Computed values

Calculations on the reaction O-H* + B(NMe2)3 → O-B(NMe2)2* + HNMe2 (first ligand exchange) on α-cristobalite SiO2(101) with 4.9 single silanols per nm² (1.63 nm² cell) with HSE06-D3(BJ)//r²SCAN+rVV10 (remark: not checked against measurements) yield a reactant adsorption energy (negative if bound) of -0.81 eV, a final-state energy with the by-product desorbed, referenced to the isolated reactants of -0.55 eV, a final-state energy with the by-product desorbed, referenced to the isolated reactants (best site found) of -0.77 eV, an energy of the adsorbed products relative to the separated reactants, prior to desorption of -0.69 eV and an energy change on desorption of the product molecule (adsorbed → gas) of 0.13 eV.